Relaxed structures from a DFT study of these cases:
- a Ga vacancy with added H near the interface of amorphous HfO2 on amorphous InGa3Zn2O8
- a Ga vacancy near the interface of amorphous HfO2 on amorphous InGa3Zn2O8

They can include metastable forms and reference structures, such as a clean host or a free molecule. Learned potentials proposed many of the starting structures, and made any amorphous part.

A periodic cell (Ga29Hf40In10O160Zn20, charge +1, net moment 2 μB), relaxed in HSE06:
259
Lattice="11 0 0 0 11 0 0 0 25.96" pbc="T T T"
O 6.371 8.397 0.025
Ga 0.916 4.844 0.223
O 0.725 1.353 0.383
Ga 1.93 9.369 0.618
O 4.474 0.008 0.689
O 4.633 5.765 0.725
O 0.509 8.203 0.947
O 3.574 8.484 0.935
Zn 4.939 1.917 0.973
O 10.404 5.881 0.985
In 9.822 2.471 1.101
O 7.87 9.962 1.29
O 1.959 5.617 1.643
Zn 7.465 0.85 1.743
O 7.326 5.866 1.71
Zn 7.197 8.007 1.784
In 9.924 9.805 1.869
Zn 5.861 4.584 2.024
O 1.241 10.434 2.004
Ga 1.558 1.356 2.087
O 3.303 2.091 2.127
Ga 4.699 9.852 2.145
O 6.365 2.671 2.247
O 0.753 3.145 2.293
Ga 0.687 6.865 2.317
O 9.1 7.797 2.413
O 9.516 0.883 2.463
Zn 2.718 3.918 2.538
In 3.663 6.817 2.454
Ga 9.023 5.714 2.58
O 9.131 3.8 2.672
O 5.412 8.155 2.884
O 6.014 0.113 3.001
O 4.349 4.873 3.25
O 1.941 7.947 3.174
O 3.591 10.37 3.528
Zn 4.42 1.254 3.641
O 10.761 5.89 3.587
Zn 7.692 2.993 3.733
Ga 1.803 9.806 3.736
Ga 0.186 4.11 3.786
O 1.332 0.935 4.029
O 10.354 9.717 4.032
O 8.307 6.102 4.363
In 10.235 0.843 4.516
O 1.986 4.182 4.59
In 9.115 8.033 4.55
Ga 6.91 10.807 4.575
Ga 5.655 7.926 4.748
O 3.794 6.824 4.754
O 7.231 9.037 4.782
O 8.163 1.185 4.906
O 4.087 2.549 5.02
Ga 3.691 4.902 5.012
O 10.468 3.004 5.061
O 6.998 3.662 5.415
O 1.773 9.341 5.537
In 2.17 2.022 5.601
Ga 7.513 5.37 5.821
O 5.926 0.596 5.915
O 6.178 6.621 5.932
Ga 2.928 8.001 5.859
O 4.667 8.867 6.181
Zn 5.34 3.083 6.378
O 10.883 0.449 6.536
O 9.862 7.952 6.463
Zn 0.072 9.438 6.479
Ga 7.63 1.57 6.722
Ga 10.562 3.501 6.825
O 3.054 0.497 6.942
O 4.023 4.598 6.853
Ga 4.688 10.619 6.863
O 1.352 3.011 7.233
O 10.934 5.223 7.268
O 2.259 7.12 7.286
Zn 1.859 5.176 7.423
O 8.306 5.454 7.517
Zn 5.851 7.615 7.521
O 9.216 2.534 7.618
O 8.287 10.989 7.568
Ga 9.777 6.615 7.707
O 6.563 2.565 7.869
Ga 9.926 0.74 8.091
Ga 2.133 10.634 8.299
O 0.532 9.76 8.438
O 5.545 10.732 8.483
O 7.242 8.227 8.694
Zn 2.217 2.544 8.85
Ga 4.439 4.803 8.826
O 3.373 9.34 8.802
Ga 7.261 10.042 8.83
O 4.748 6.854 8.909
Ga 3.025 7.42 8.948
In 7.899 4.023 9.104
Zn 5.503 1.591 9.176
O 4.09 2.952 9.249
O 2.633 5.328 9.262
O 10.232 7.325 9.349
O 6.09 4.885 9.565
O 2.281 0.742 9.728
O 10.223 0.878 9.841
Ga 0.433 8.625 9.852
O 7.655 0.057 10.295
In 6.562 6.938 10.305
O 1.927 7.668 10.357
Ga 4.099 10.057 10.38
O 1.525 3.111 10.603
O 8.285 5.634 10.712
O 8.386 2.936 10.772
O 4.887 0.801 10.916
Zn 0.795 1.241 10.953
Ga 1.935 4.877 10.976
O 5.637 9.163 10.961
Ga 8.903 1.239 11.226
In 3.538 2.403 11.36
In 9.813 6.822 11.38
O 8.346 8.493 11.451
O 0.18 8.813 11.709
Ga 6.429 10.788 11.679
O 3.589 4.44 11.754
O 3.005 9.691 11.824
O 0.677 5.819 11.903
Zn 7.905 4.152 12.244
O 6.024 6.707 12.271
Ga 2.003 8.195 12.268
O 10.499 0.9 12.434
O 8.352 9.371 12.403
O 7.543 1.007 12.648
O 2.424 1.328 12.731
Ga 4.86 5.362 12.716
O 3.423 7.043 12.806
Zn 5.24 8.384 12.927
Zn 10.327 9.976 13.036
O 6.133 3.98 13.06
O 5.488 10.453 13.301
Zn 3.522 10.79 13.303
O 9.751 6.933 13.42
O 0.844 3.54 13.489
O 9.207 4.297 13.729
Hf 0.036 5.321 13.832
Hf 0.867 1.731 14.008
O 1.738 8.302 14.232
Hf 6.656 0.773 14.463
O 4.374 5.23 14.582
Zn 8.434 6.573 14.757
Hf 3.303 6.948 14.847
O 4.883 1.918 14.937
O 5.057 8.074 14.933
O 0.073 10.573 14.855
Hf 5.763 3.806 15.102
O 2.899 10.507 15.074
O 10.168 2.063 15.171
O 1.584 5.716 15.179
O 8.092 10.632 15.168
O 7.437 2.487 15.26
O 2.089 1.984 15.713
Hf 9.024 3.725 15.725
O 7.268 5.14 15.656
O 10.032 5.588 15.724
O 5.528 10.565 15.902
Hf 1.429 9.377 15.992
Hf 9.574 0.417 16.09
O 7.955 7.809 16.134
Hf 3.859 0.753 16.328
Hf 6.181 8.661 16.57
O 2.758 7.807 16.675
O 10.982 7.882 16.697
O 10.941 3.758 17.027
Hf 0.601 5.98 16.958
O 5.462 3.88 17.149
Hf 1.738 2.942 17.406
O 5.452 6.961 17.482
O 10.404 10.172 17.466
O 2.497 10.48 17.543
O 5.642 0.904 17.599
O 8.416 4.068 17.679
Hf 9.197 8.317 17.733
O 9.342 1.558 17.804
Hf 6.845 5.428 17.805
O 2.158 4.864 17.939
O 7.653 9.669 17.877
O 3.417 1.982 18.054
O 5.152 9.329 18.308
Hf 3.723 7.885 18.5
O 0.871 1.639 18.631
O 8.245 6.719 18.653
Hf 5.276 2.727 18.841
Hf 9.973 3.462 18.864
O 10.738 5.626 18.851
O 1.7 7.48 19.072
Hf 10.099 0.279 19.195
Hf 6.429 10.769 19.259
Hf 2.667 0.383 19.399
O 6.193 4.558 19.54
O 10.144 8.315 19.559
O 6.923 1.94 19.738
O 3.854 6.247 19.652
Hf 1.754 5.561 19.91
O 4.614 0.837 20.026
O 3.199 9.374 20.077
O 0.814 10.621 20.109
O 8.406 10.688 20.138
O 0.763 3.786 20.22
O 8.89 4.408 20.271
O 9.869 1.946 20.417
Hf 9.468 6.407 20.414
O 4.221 3.361 20.473
Hf 0.975 8.658 20.578
O 6.18 9.727 21.03
O 2.337 1.557 21.156
Hf 7.523 3.228 21.222
Hf 4.744 5.245 21.236
O 0.416 6.676 21.281
O 8.077 7.634 21.293
Hf 0.532 2.253 21.513
O 2.656 5.512 21.739
Hf 8.165 9.572 21.828
Hf 4.385 9.015 21.885
Hf 4.205 1.955 22.027
O 6.643 4.872 22.036
O 5.295 7.148 21.989
O 10.331 9.388 21.968
O 2.337 8.347 22.162
O 9.151 5.689 22.447
O 6.219 2.116 22.494
O 4.208 10.931 22.546
O 8.686 2.828 22.881
O 4.253 3.945 22.935
Hf 7.285 6.648 22.931
O 0.491 3.453 23.099
Hf 1.687 6.684 23.098
O 0.481 0.91 23.256
O 7.268 8.664 23.506
O 8.744 10.733 23.488
Hf 9.692 4.364 23.834
Hf 10.73 10.114 23.751
O 0.463 8.186 24.026
O 4.362 8.92 24.014
O 3.23 1.702 24.058
Hf 7.178 2.205 24.376
O 3.185 6.348 24.412
O 0.365 5.767 24.521
O 5.871 5.973 24.47
Hf 4.017 10.855 24.591
O 6.179 0.31 24.669
Hf 1.325 2.189 24.656
O 8.587 6.593 24.717
Hf 4.205 4.489 24.806
O 8.087 3.948 25.025
O 2.054 10.289 25.023
Hf 7.587 9.931 25.137
O 5.518 3.027 25.416
Hf 10.283 7.349 25.42
Hf 4.726 7.466 25.357
O 10.722 3.504 25.52
O 2.386 3.834 25.496
O 9.678 9.39 25.47
Zn 7.317 5.524 25.796
O 8.279 1.368 25.917

A periodic cell (Ga29Hf40In10O160Zn20, charge +3), relaxed in HSE06:
259
Lattice="11 0 0 0 11 0 0 0 25.96" pbc="T T T"
O 8.108 1.22 0.017
Ga 0.819 4.898 0.216
O 0.588 1.314 0.359
Ga 1.776 9.314 0.502
O 4.186 0.026 0.695
O 4.441 5.791 0.748
O 0.716 7.847 0.66
Zn 4.636 1.939 0.812
O 10.162 5.794 0.917
O 3.42 8.519 0.969
In 9.669 2.445 1.081
O 7.695 9.81 1.367
O 1.713 5.546 1.738
O 7.165 5.992 1.683
Zn 7.247 0.717 1.75
Zn 6.889 8.005 1.801
In 9.781 9.869 1.8
O 0.942 10.306 1.861
Ga 1.354 1.304 2.102
O 3.071 2.113 2.11
Zn 5.625 4.707 2.105
Ga 4.315 9.916 2.234
O 5.898 2.688 2.268
Ga 0.287 6.84 2.292
O 9.498 7.825 2.329
O 9.26 0.837 2.437
O 0.452 3.002 2.366
O 8.68 3.671 2.471
Ga 8.851 5.517 2.496
In 3.306 6.852 2.491
Zn 2.527 3.922 2.584
O 5.089 8.142 2.894
O 5.739 0.088 3
O 4.116 4.985 3.341
O 1.516 7.86 3.251
Zn 4.556 1.76 3.429
O 10.499 5.659 3.562
O 3.149 10.239 3.598
Zn 7.441 2.859 3.667
Ga 1.33 9.679 3.674
Ga 0.149 3.993 3.912
O 1.019 0.793 3.966
O 8.06 6.193 4.143
O 10.291 9.728 4.088
In 9.056 7.999 4.391
O 7.138 8.946 4.443
In 9.953 0.858 4.46
Ga 6.737 10.723 4.49
O 1.883 4.106 4.551
Ga 5.483 7.955 4.69
O 7.857 1.195 4.795
O 3.361 6.904 4.881
O 6.435 3.827 4.956
O 10.171 2.934 5.071
Ga 3.352 5.067 5.093
O 4.106 1.752 5.238
Ga 7.201 5.34 5.484
In 2.351 0.78 5.566
O 1.533 9.58 5.665
O 6.03 6.694 5.883
Ga 2.667 8.16 5.99
O 4.463 8.839 6.103
Zn 5.19 2.996 6.205
O 6.336 10.895 6.272
O 9.719 7.889 6.372
Zn 10.754 9.53 6.504
O 9.608 0.144 6.57
O 4.016 4.54 6.723
Ga 10.752 2.872 6.788
Ga 7.798 0.97 6.856
O 8.296 5.131 7.016
O 1.011 1.5 7.055
Ga 4.864 10.352 7.126
O 3.255 0.091 7.401
O 6.575 2.318 7.441
Ga 8.86 6.794 7.511
Zn 5.52 7.6 7.486
O 0.808 4.056 7.628
O 1.964 7.484 7.564
O 9.298 2.34 7.848
Zn 1.043 5.837 7.951
O 7.427 7.577 8.343
Zn 1.988 2.66 8.374
Ga 9.919 0.606 8.527
O 8.069 0.004 8.614
In 7.788 3.752 8.557
Ga 4.162 4.859 8.577
O 5.608 9.555 8.574
O 0.281 10.092 8.626
O 10.225 6.461 8.773
Ga 2.145 10.631 8.784
O 4.453 6.864 8.89
O 3.823 3.011 9.009
O 5.996 4.807 9.041
Ga 7.477 9.321 9.035
Zn 5.677 1.927 9.108
Ga 2.705 7.513 9.319
O 2.45 5.514 9.48
O 9.977 5.359 9.643
O 3.134 9.327 9.673
O 1.882 1.111 9.809
O 7.282 2.499 10.146
In 6.291 6.58 10.109
Ga 10.828 9.05 10.143
O 4.94 0.662 10.293
O 9.031 8.958 10.269
O 9.971 0.932 10.384
O 1.104 7.745 10.389
Ga 4.853 9.817 10.433
O 6.553 8.688 10.613
O 8.035 5.313 10.746
O 9.356 5.816 10.791
In 3.498 1.988 10.922
O 0.609 3.418 10.922
Ga 8.235 1.206 10.991
Ga 1.83 4.73 11.08
Zn 0.795 0.65 11.393
O 3.408 3.917 11.709
O 5.162 6.526 11.822
Ga 7.966 9.092 11.806
O 0.333 9.698 11.852
O 4.716 9.537 12.231
O 7.653 10.866 12.188
Ga 1.109 7.912 12.305
Zn 7.683 4.085 12.41
O 1.537 6.02 12.362
O 2.664 0.977 12.495
In 10.405 2.874 12.495
O 8.383 2.199 12.595
Ga 4.622 4.983 12.552
Zn 5.667 8.041 13.024
O 7.654 7.972 13.148
O 5.965 3.918 13.161
O 0.169 1.117 13.276
O 10.608 7.479 13.402
Zn 3.404 10.234 13.363
O 9.366 4.489 13.468
O 2.434 8.398 13.516
Zn 10.577 10.202 13.575
O 1 3.623 13.769
Hf 0.189 5.499 13.831
Hf 7.516 0.86 14.144
Hf 2.01 1.854 14.24
O 4.111 5.393 14.312
Zn 8.958 7.522 14.516
O 9.003 10.66 14.713
Hf 3.209 7.13 14.821
O 5.018 7.999 14.867
O 3.285 0.299 14.979
O 5.895 1.963 14.995
Hf 5.221 3.858 15.201
O 1.53 5.98 15.248
O 6.292 10.524 15.234
O 8.767 2.124 15.275
O 0.527 10.247 15.254
O 3.246 2.983 15.48
O 9.937 5.795 15.526
O 7.001 4.935 15.618
Hf 8.806 4.118 15.736
O 0.899 1.727 15.93
Hf 10.143 0.763 16.079
O 8.028 7.89 16.154
Hf 4.823 0.603 16.271
Hf 6.211 8.77 16.352
O 2.662 7.901 16.604
Hf 1.075 9.246 16.799
O 10.903 3.888 16.923
Hf 0.452 5.888 16.989
O 10.715 7.78 16.951
Hf 1.951 2.938 17.233
O 5.271 4.021 17.213
O 4.757 9.818 17.348
O 5.462 7.227 17.568
O 10.284 10.249 17.57
O 8.401 4.251 17.661
O 6.087 1.215 17.76
Hf 6.713 5.556 17.826
O 9.601 1.69 17.86
O 3.566 1.802 17.878
O 2.071 4.87 17.924
Hf 8.962 8.416 17.935
O 7.349 9.641 18.035
O 2.272 10.198 17.973
Hf 3.676 8.175 18.453
O 1.111 1.808 18.697
O 8.131 6.771 18.75
Hf 5.307 2.818 18.9
Hf 10.066 3.561 18.87
O 10.706 5.707 18.886
O 1.663 7.719 19.074
Hf 10.209 0.42 19.311
Hf 6.591 0.083 19.416
Hf 2.759 0.532 19.416
O 6.085 4.745 19.506
O 3.777 6.424 19.589
O 10.041 8.374 19.657
O 7.004 2.129 19.923
Hf 1.746 5.718 19.877
O 3.675 9.481 20.02
O 4.716 0.991 20.058
O 8.844 4.431 20.185
O 0.893 10.7 20.181
O 8.499 10.808 20.172
O 0.748 3.949 20.28
O 9.96 2.066 20.468
O 4.163 3.443 20.463
Hf 9.407 6.397 20.473
Hf 0.801 8.749 20.68
O 6.267 9.856 21.071
O 2.381 1.617 21.205
Hf 4.673 5.344 21.174
O 0.347 6.733 21.296
Hf 7.612 3.355 21.404
O 8.114 7.675 21.399
Hf 0.609 2.405 21.561
O 2.62 5.623 21.701
Hf 4.446 9.083 21.889
Hf 8.176 9.626 21.901
O 6.538 4.923 22.037
O 5.303 7.207 21.977
O 10.312 9.558 21.99
Hf 4.208 2.052 22.085
O 2.314 8.425 22.067
O 9.017 5.546 22.394
O 6.209 2.184 22.572
O 4.212 10.994 22.561
O 4.165 4.011 22.916
O 8.669 2.817 23.031
Hf 7.199 6.67 22.954
Hf 1.63 6.765 23.084
O 0.457 3.548 23.159
O 0.432 0.998 23.25
O 7.239 8.703 23.535
O 8.7 10.765 23.577
Hf 10.729 10.208 23.832
O 0.29 8.206 23.911
Hf 9.609 4.42 23.959
O 4.24 8.925 24.03
O 3.164 1.737 24.098
O 3.097 6.384 24.39
Hf 7.086 2.192 24.451
O 0.294 5.801 24.506
O 5.767 5.997 24.497
Hf 3.887 10.852 24.575
O 6.034 0.293 24.732
Hf 1.245 2.24 24.692
O 8.528 6.462 24.653
Hf 4.108 4.534 24.799
O 1.852 10.267 24.91
O 8.025 3.88 25.181
Hf 7.483 9.953 25.176
O 5.415 3.058 25.389
Hf 10.194 7.371 25.392
Hf 4.588 7.485 25.412
O 2.305 3.879 25.517
O 10.664 3.497 25.552
O 9.647 9.416 25.559
Zn 7.196 5.498 25.8
O 6.255 8.399 25.925

A periodic cell (Ga29Hf40In10O160Zn20, charge +2, net moment 1 μB), relaxed in HSE06:
259
Lattice="11 0 0 0 11 0 0 0 25.96" pbc="T T T"
O 8.096 1.22 0.028
Ga 0.829 4.9 0.22
O 0.586 1.33 0.368
Ga 1.782 9.346 0.518
O 4.242 0.05 0.686
O 4.438 5.797 0.738
O 0.717 7.882 0.671
Zn 4.671 1.963 0.863
O 10.176 5.8 0.914
O 3.427 8.532 0.942
In 9.663 2.458 1.084
O 7.71 9.803 1.359
O 1.716 5.557 1.744
O 7.164 5.995 1.654
Zn 7.271 0.693 1.777
Zn 6.896 7.998 1.779
In 9.803 9.889 1.799
O 0.961 10.355 1.885
Ga 1.347 1.324 2.128
O 3.055 2.128 2.122
Zn 5.611 4.734 2.115
Ga 4.354 9.913 2.201
Ga 0.285 6.859 2.3
O 9.498 7.836 2.294
O 9.264 0.853 2.441
O 5.819 2.731 2.35
O 0.443 3.006 2.383
O 8.647 3.673 2.461
Ga 8.844 5.515 2.489
In 3.298 6.889 2.483
Zn 2.562 3.948 2.608
O 5.101 8.154 2.867
O 5.76 0.116 3.021
O 1.516 7.895 3.241
O 4.113 5.053 3.36
Zn 4.445 1.648 3.477
O 3.18 10.268 3.528
O 10.49 5.664 3.552
Zn 7.392 2.886 3.678
Ga 1.372 9.725 3.699
Ga 0.17 4.017 3.919
O 10.292 9.765 4.038
O 1.036 0.833 4.062
O 8.029 6.221 4.093
In 9.002 8.05 4.332
O 7.102 8.994 4.441
In 9.934 0.86 4.485
Ga 6.742 10.773 4.541
O 1.897 4.152 4.566
Ga 5.45 7.996 4.682
O 7.862 1.24 4.818
O 3.376 6.986 4.889
O 6.49 3.86 5.04
O 10.214 2.945 5.079
Ga 3.348 5.149 5.115
O 4.009 1.74 5.304
Ga 7.233 5.415 5.501
O 1.538 9.629 5.667
In 2.203 0.909 5.79
O 6.018 6.735 5.865
Ga 2.695 8.227 6.038
O 4.482 8.919 6.107
Zn 5.148 3.021 6.171
O 9.634 7.947 6.256
O 6.353 10.95 6.324
Zn 10.763 9.466 6.515
O 9.559 0.084 6.604
O 4.031 4.581 6.715
Ga 10.638 3.024 6.831
Ga 7.801 1.028 6.954
O 8.342 5.237 7.029
Ga 4.852 10.426 7.157
O 0.742 1.535 7.357
O 3.2 0.094 7.467
O 6.464 2.332 7.479
Zn 5.572 7.67 7.473
Ga 8.958 6.896 7.571
O 2.031 7.54 7.594
O 9.14 2.371 7.742
O 0.692 4.178 7.685
Zn 0.871 5.972 8.126
O 7.432 7.614 8.349
Ga 10.14 0.648 8.401
In 7.694 3.793 8.467
Ga 4.1 4.827 8.573
O 5.631 9.621 8.588
O 0.327 9.986 8.58
O 10.362 7.029 8.705
O 8.078 0.108 8.784
Zn 1.56 2.813 8.881
O 4.501 6.879 8.85
Ga 2.151 10.552 8.878
O 3.674 3.009 9.043
Zn 5.541 2.023 9.127
O 5.945 4.785 9.11
Ga 7.488 9.363 9.061
Ga 2.796 7.528 9.326
O 2.476 5.55 9.459
Ga 10.747 8.543 9.745
O 3.229 9.326 9.733
O 9.359 4.753 9.799
O 1.856 0.996 9.941
In 6.229 6.62 10.107
O 10.061 1.091 10.25
O 7.252 2.555 10.181
O 9.043 8.981 10.237
O 4.965 0.71 10.345
O 1.252 7.755 10.44
Ga 4.909 9.863 10.498
O 6.561 8.693 10.633
O 0.761 3.469 10.725
Ga 8.266 1.082 10.761
O 9.133 5.506 10.806
In 3.456 1.972 10.978
Ga 1.939 4.804 11.101
O 7.824 5.468 11.227
Zn 0.668 0.362 11.34
O 3.487 3.951 11.658
O 5.123 6.566 11.843
Ga 8.046 9.061 11.793
Zn 7.298 3.576 11.92
O 0.173 9.566 11.893
O 7.696 10.841 12.092
In 10.475 2.83 12.315
Ga 1.071 7.94 12.324
O 4.782 9.573 12.296
O 1.612 6.036 12.399
O 8.455 2.108 12.466
O 2.809 0.942 12.589
Ga 4.64 5.008 12.574
Zn 5.723 8.058 13.04
O 5.9 3.822 13.132
O 0.211 1.093 13.166
O 7.696 8.024 13.188
O 10.62 7.323 13.398
Zn 3.437 10.2 13.427
O 1.184 3.563 13.548
O 9.584 4.309 13.545
O 2.41 8.405 13.558
Zn 10.545 10.201 13.57
Hf 0.281 5.407 13.851
Hf 7.534 0.829 14.068
Hf 2.011 1.814 14.215
O 4.147 5.376 14.333
Zn 8.999 7.453 14.508
O 8.992 10.645 14.697
Hf 3.219 7.112 14.814
O 5.027 7.976 14.871
O 5.903 1.912 14.956
O 3.256 0.229 15.075
O 8.732 2.09 15.244
Hf 5.221 3.808 15.182
O 0.508 10.283 15.24
O 6.308 10.487 15.212
O 1.605 5.881 15.291
O 3.255 2.943 15.486
O 9.974 5.776 15.53
Hf 8.8 4.11 15.603
O 6.997 4.912 15.556
O 0.853 1.754 15.894
Hf 10.117 0.765 16.071
Hf 4.855 0.565 16.245
O 8.05 7.848 16.151
Hf 6.237 8.739 16.341
O 2.669 7.891 16.594
Hf 1.101 9.264 16.756
O 10.954 3.878 16.927
O 10.754 7.789 16.927
Hf 0.472 5.883 16.99
Hf 1.95 2.924 17.215
O 5.309 3.985 17.191
O 4.789 9.786 17.354
O 8.44 4.252 17.585
O 5.484 7.199 17.555
O 10.302 10.245 17.562
O 6.089 1.195 17.759
Hf 6.751 5.526 17.794
O 9.585 1.683 17.852
O 3.566 1.803 17.9
O 2.097 4.846 17.941
Hf 8.989 8.402 17.915
O 7.382 9.631 18.021
O 2.283 10.17 17.983
Hf 3.695 8.162 18.438
O 1.102 1.77 18.677
O 8.15 6.761 18.739
Hf 10.054 3.557 18.826
Hf 5.313 2.804 18.888
O 10.721 5.703 18.881
O 1.683 7.692 19.077
Hf 10.231 0.42 19.298
Hf 6.607 0.07 19.406
Hf 2.769 0.524 19.41
O 6.102 4.731 19.479
O 3.802 6.416 19.585
O 10.058 8.359 19.647
O 7.015 2.115 19.916
Hf 1.764 5.699 19.869
O 3.689 9.464 20.015
O 4.727 0.98 20.062
O 8.838 4.429 20.152
O 0.902 10.692 20.189
O 8.516 10.799 20.165
O 0.75 3.939 20.271
O 9.96 2.065 20.456
O 4.182 3.441 20.461
Hf 9.419 6.387 20.456
Hf 0.818 8.734 20.66
O 6.281 9.849 21.067
O 2.386 1.623 21.194
Hf 4.691 5.341 21.158
O 0.357 6.725 21.297
Hf 7.63 3.347 21.389
O 8.128 7.668 21.39
Hf 0.61 2.406 21.549
O 2.638 5.616 21.696
Hf 4.457 9.081 21.881
Hf 8.194 9.62 21.891
O 6.556 4.92 22.018
O 5.317 7.205 21.976
O 10.325 9.54 21.988
Hf 4.217 2.05 22.073
O 2.324 8.421 22.063
O 9.029 5.53 22.378
O 6.218 2.188 22.564
O 4.217 10.994 22.554
O 4.182 4.008 22.914
Hf 7.213 6.666 22.942
O 8.68 2.813 23.025
Hf 1.639 6.762 23.074
O 0.439 0.997 23.249
O 0.464 3.545 23.157
O 7.261 8.697 23.53
O 8.714 10.766 23.567
Hf 10.74 10.205 23.822
O 0.314 8.208 23.92
Hf 9.623 4.419 23.951
O 4.242 8.931 24.023
O 3.173 1.741 24.091
Hf 7.092 2.189 24.443
O 3.109 6.377 24.377
O 0.306 5.805 24.508
O 5.779 5.994 24.487
O 8.546 6.459 24.641
Hf 3.906 10.862 24.572
O 6.053 0.289 24.698
Hf 1.252 2.234 24.694
Hf 4.115 4.526 24.795
O 1.867 10.293 24.923
O 8.04 3.875 25.174
Hf 7.496 9.954 25.168
O 5.43 3.057 25.397
Hf 10.207 7.375 25.395
Hf 4.592 7.482 25.395
O 2.312 3.879 25.516
O 10.671 3.502 25.554
O 9.659 9.425 25.552
Zn 7.205 5.489 25.783
O 6.253 8.412 25.911
